Computed values

According to r²SCAN, LuGaB2O6 (No. 148) (ε_biax = +1.5% in the (0001) plane) has a hole effective mass (harmonic mean over directions) of 1.950 mₑ, a strain energy E_s of 4.994 meV per atom and an average in-plane stress (σ_xx + σ_yy)/2 (tensile > 0) of 5.777 GPa.